Calculated properties

formula & space group & method & lattice constant a [Å] & lattice constant c [Å] \\
\hline
Mn1 Ni1 O6 Ti2 & R3 & PBE & 5.094 & 14.07 \\